Computed values

At the PW6B95-D3(BJ)//ωB97X-D3(BJ) level, the gas-phase protolysis of the iridium hexafluoroacetylacetonate Ir(hfac)(CO)2 by HCl to IrCl(CO)2 + enol Hhfac (Hhfac: hexafluoroacetylacetone (enol), hfac: hexafluoroacetylacetonate) (remark: the same calculation in ωB97M-V missed its lab check on activation energies; the saddle lies below the separated products) shows an enthalpic barrier at 298 K from infinitely separated reactants along the singlet reaction path of 77.0 kJ mol⁻¹.
At the ωB97M-V//ωB97X-D3(BJ) level, the gas-phase dissociation Zr(NMe2)3(SMe)⁺ → Zr(NMe2)2(SMe)⁺ + NMe2 (remark: not checked against measurements) shows a D(0 K) of 2.28 eV.
At the r2SCAN meta-GGA level, a single Br atom inserted into amorphous TaN (in one cell, at the highest saddle of the easiest endless path, with nearby atoms Ta 2.44, Ta 2.52, Ta 2.57, N 2.63, N 2.63, N 2.67, N 2.73, N 2.74, Ta 2.93, Ta 3.04 Å away, without zero-point energy) (remark: not checked against measurements; for H in metallic glasses such barriers are mostly above the measured ones; a learned potential made the glass) shows a permeation activation energy (per atom, referenced to gas-phase Br2) of 5.09 eV.
At the DFT (PBEsol) level, W substituting for Si at the Σ11 (113)[1-10] symmetric tilt grain boundary in fluorite NiSi2 (one solute atom per 0.72 nm²) (remark: not checked against measurements; the cut leaves faces that lie above the crystal's plain ones) shows a Rice-Wang change in work of separation per solute atom, solute at its most stable site on either fracture surface (negative if embrittling) of 1.18 eV.
According to HSE06 hybrid DFT, a defect pair of an O vacancy defect and Si replacing Ge in tetragonal germanium oxide (charge +1, spin 1/2, about C2v symmetry, nucleus: O with 3 Ge at 1.88 to 1.90 Å, 1.9 Å from the atom with the most spin, mean of 4 alike) (remark: this charge is never the stable one) has a ¹⁷O HFC principal value A_ii (lowest in magnitude) of -42.5 MHz, a principal component of A(¹⁷O) with the second-largest magnitude of -42.8 MHz, a largest-magnitude principal value of the ¹⁷O hyperfine tensor of -58.3 MHz and a core correction A_1c to the ¹⁷O Fermi-contact hyperfine coupling of 3.33 MHz.
According to transition-state theory with Eckart tunneling on r²SCAN-D4//ωB97X-D3(BJ), the protolytic elimination of CH3CHCH2 from Ni(CH2CHCH2)2 + CH3SH to form Ni(CH2CHCH2)(CH3S) in the gas phase (remark: the same calculation in ωB97M-V missed its lab check on rates) has a log10 k at 100 °C (high-pressure limit, k in cm³ molecule⁻¹ s⁻¹) of -16.0, a log10 k at 200 °C (high-pressure limit, k in cm³ molecule⁻¹ s⁻¹) of -15.6, a log10 k at 300 °C (high-pressure limit, k in cm³ molecule⁻¹ s⁻¹) of -15.4 and a log10 k at 400 °C (high-pressure limit, k in cm³ molecule⁻¹ s⁻¹) of -15.2.
At the DFT (PBEsol) level, the band of the bend of CH bonded to two C and Ru (mixed with the bend of CH bonded to two C; the 3rd highest in wavenumber of 6 such; 3 modes per cell) at the reacting site after the step RuCp2 → Ru(C5H5)* + C5H5* on bare Al(111) (1.1 nm² cell) (remark: not checked against measurements; the product may have lower forms) shows a surface-normal component of the infrared intensity per cell of 0.1 km/mol.
At the r²SCAN+rVV10 level, a C atom (bonded to 3 H and C; one of 3 alike) of intact adsorbed tBuNHNH2 on uncovered (111) face of copper (adsorption density 1.14 nm⁻²) shows a bond distance R(C–H) of 1.09 angstrom, a r(C-C) of 1.52 angstrom and a height z (z = 0 at the top heavy atom of the adsorbate-free surface) of 3.5 angstrom.
At the r²SCAN with half a core hole level, an O atom (neighbours Ga at 1.81 Å (which has 4 O), Zn at 1.87 Å (3 O), Zn at 1.93 Å (4 O); 3.08 Å from the defect) at an O vacancy (charge +2; the missing O was bonded to 3 Ga; nearest metals Ga at 1.8 Å, Ga at 2.2 Å, Ga at 2.5 Å, Zn at 2.9 Å and Zn at 3.8 Å) in amorphous Ga-Zn oxide (Ga:Zn = 1:1) (1 eV broadening, energy scale calibrated to ZnO's measured peak) (remark: not checked against measurements; a learned potential made the glass; includes a lasting rearrangement of the glass) shows a σ_peak (O K-edge absorption, 1st of 4 peaks) of 1.18 Mb, an O K-edge absorption cross section at the 2nd of 4 peaks of 0.75 Mb, an absolute height of the 3rd of 4 oxygen K-edge absorption peaks of 0.59 Mb and an O K-edge XAS peak cross-section (peak 4 of 4) of 0.50 Mb.
According to one-shot HSE06 on r²SCAN+rVV10 orbitals and geometries, a free-standing (110) film of 6 cation layers cut from rutile (P42/mnm) SnO2 (2×1 cell, bare, doped with 2 Al for Sn and 1 O vacancy per 43 Å² cell, dopants in the second cation layer) (remark: not checked against measurements; the k-mesh can miss a band edge) has an IP (surface near the dopants) of 8.62 eV, an IE (face away from the dopants) of 8.57 eV, an EA (surface nearest the dopants) of 6.27 eV, a surface electron affinity on the side of the slab furthest from the dopant atoms of 6.22 eV and a theoretical E_gap (counting any surface states) of 2.35 eV.
At the DFT-LDA level, wz-ZnO with Sn and compensating vacancies on 4.17% and 4.17% of the cation lattice sites, respectively (σ = 0, Zn44Sn2O48 SQS (one configuration), homogeneous P reversal, wurtzite → h-BN-like → inverted wurtzite) (remark: not checked against measurements) shows a ferroelectric switching barrier of 72.4 meV per formula unit, a ΔE between final and initial polarization states, E_final − E_initial, with dopants kept on their original sites of 3.7 meV per formula unit and a P_s = ΔP/2 along the c axis of 77.0 μC/cm2.
At the RPBE + harmonic transition-state theory on rescaled rev-vdW-DF2 geometries and vibrations level, inward migration of atomic boron at the (100) surface of rhodium (1.7 B/nm², most stable site at depth ≤ 2.15 Å → most stable site at 2.15–4.3 Å depth) (remark: not checked against measurements) shows a log10 of the rate coefficient in 1/s at 200 °C of -5.7, a log10 of the rate coefficient in 1/s at 300 °C of -2.4 and a log10 of the rate coefficient in 1/s at 400 °C of 0.0.
At the HSE06 on r²SCAN geometries level, an O atom (bonded to 1 In and 3 Zn; 2.99 Å from the defect) at an O vacancy (charge 0; the missing O was bonded to 4 Zn; nearest metals Zn at 1.4 Å, Zn at 1.6 Å, Zn at 1.7 Å, Zn at 2.3 Å and Zn at 3.1 Å) in amorphous ternary oxide containing indium and zinc in a mole ratio of 1 to 2 (remark: such values missed their lab check; a learned potential made the glass) shows a ¹⁷O C_Q of 2.07 MHz.
According to G0W0@ωB97X-D3(BJ)//ωB97X-D3(BJ), gaseous Nb(NtBu) (name: (tert-butylimido)niobium) (remark: not checked against measurements) has an E_B of occupied level 13 (numbered from the HOMO, degenerate levels grouped) of 26.1 eV and an E_B of occupied level 14 (numbered from the HOMO, degenerate levels grouped) of 37.5 eV.
At the DFT (PBEsol) level, the band of the antisymmetric Mo-O stretch of O bonded to Mo (one mode per cell) at the reacting site after the step Si-H* + MoO2Cl2 → Si-MoO2Cl* + HCl on Si(110), with one H on each top Si atom (1.3 nm² cell) (remark: not checked against measurements; another conformer than in r2SCAN+rVV10; a dipole slope is far from the other methods'; the product may have lower forms; rough, from few k-points) shows an I_IR per cell (in-plane, x + y) of 300 km/mol.
According to PBEsol ΔSCF on r²SCAN+rVV10 geometries, a surface Ir atom (bonded to 9 Ir, and to Cl and Mo of the adsorbate; 1.1 Å below the adsorbate-free surface's top heavy atom) beside reacted MoCl5 (split into Cl4Mo (on Ir and O) and Cl (on Ir)) on Ir(111) with one fcc-bound O atom per four top-layer Ir atoms (2×2 periodicity) (adsorption density 0.98 nm⁻²) (remark: its lab check passed, but had no case like this; other products may be lower) has a BE(Ir 4f7/2) relative to the Fermi edge with single-line experimental calibration of 60.49 eV and a ΔBE(Ir 4f7/2) vs. the substrate peak of -0.32 eV.